First-principles data

crystal, symmetry, case, functional, result
Y4TeS2(10-17) surface, "R-3m, rhombohedral", -, r²SCAN, r2SCAN-calculated energy of nondissociative adsorption of H2 -0.24 eV
ScBr, "R-3m, rhombohedral", -, r²SCAN, ρ_calc 3.87 g/cm³; signed distance to the hull of all other phases (positive above) 36 meV/atom; cohesive energy of the solid 4.00 eV per atom; density of states at the Fermi energy 0.57 per eV per atom
Pd13Cr3, "I4/mmm, tetragonal", -, r²SCAN, ΔHf -0.12 eV per atom
LiNiPO4, Cmcm, "neutral O vacancy, O-rich", r2SCAN+U, formation energy E_f 5.00 eV
GeSe2, "P42/nmc, tetragonal", "gap: HSE06, wavelength: 589, thickness: 500", r²SCAN, calculated EP at the smallest direct gap 1.96 eV
HgZn2Se3, Cc, -, G0W0 from r2SCAN (with r2SCAN's spin-orbit coupling added), "minimum vertical band gap from one-shot GW with spin-orbit coupling 1.45 eV; calculated direct QP gap minus fundamental QP gap (G_0W_0, SOC included) 0.00 eV"
Be3As2, Ia-3, no spin, r2SCAN+rVV10, calculated band gap 1.02 eV
LiRbS2O7, "P-1, triclinic", -, r²SCAN, ρ_calc 2.89 g/cm³; signed distance to the hull of all other phases (positive above) -13 meV/atom; cohesive energy of the solid 4.36 eV per atom